compound & case & theory & remark & log10 of the permeability in mol/(m s Pa) (dilute gas, 25 °C, median over 5 cells) & log10 of the permeability in mol/(m s Pa) (dilute gas, 200 °C, median over 5 cells) & log10 of the permeability in mol/(m s Pa) (dilute gas, 400 °C, median over 5 cells) & log10 of the permeability in mol/(m s Pa) (dilute gas, 900 °C, median over 5 cells) \\
\hline
normal-density amorphous SiO$_2$ generated by bond switching & one He atom & transition-state theory on PBE0-D3(BJ) on r²SCAN+rVV10 geometries & the same calculation in r2SCAN+rVV10 missed its lab check on average over such films; the glass is a bond-switching model; uncertain by an order of magnitude or more; this model of silica is too open, and so too permeable & -15.1 & -14.3 & -13.9 & -13.5 \\